First-principles data

transition-state theory on rev-vdW-DF2//r²SCAN+rVV10 (no better than guessing on published processes) predicts that the initial uptake of tetrakis(dimethylamido)molybdenum with no inhibitor on uncovered TiN(100) compared with amorphous Al2O3 having an OH density of 7.2 nm⁻² (10 Pa precursor partial pressure) (remark: this method missed its lab check on sticking probabilities; first steps on ideal surfaces, not a film's selectivity; one patch of a glass that a learned potential made; the slab has a lower form; this approach missed its lab check on selectivity; uptake on TiN(100) may be too high) has a log10 of the uptake rate on TiN(100) over that on Al2O3 (150 °C) of 0.0, a log10 of the uptake rate on TiN(100) over that on Al2O3 (250 °C) of 0.6 and a log10 of the uptake rate on TiN(100) over that on Al2O3 (350 °C) of 1.9.